{"formula": "monoclinic ZrO2", "sg": "P21/c", "case": "Nb on Zr's site next to a vacancy of O, charge 0, spin 1/2, on the O site with 4 Zr at a mean 2.21 Å, about C1 symmetry, nucleus: Zr with 7 O at 2.05 to 2.27 Å, 3.57 Å from the atom with the most spin", "xc": "HSE06", "remark": "not checked against measurements", "quadrupole coupling eQVzz/h of ⁹¹Zr [MHz]": -22.5, "field-gradient asymmetry η": 0.64}
{"formula": "ordered Hf0.5Zr0.5O2", "sg": "Pc, #7", "case": "gallium–gallium complex (Ga_Hf–Ga_Hf), polar orthorhombic phase, Hf and Zr in alternate (001) planes, charge -1, spin 1/2, about C1 symmetry, nucleus: Zr with 7 O at 2.03 to 2.29 Å, 2.19 Å from the atom with the most spin", "xc": "r2SCAN on HSE06 geometries", "remark": "this charge is never the stable one; the sign means little, as η is near 1", "quadrupole coupling eQVzz/h of ⁹¹Zr [MHz]": 27.6}